Simulation summary

S_Ru at the Σ5(310)[001] STGB in RuAl (CsCl structure), solute coverage of 1.18 nm⁻²
functional: RPBE
remark: not checked against measurements
minimum E$_{seg}$ with respect to an equivalent bulk RuAl site (negative if bound): -2.29 eV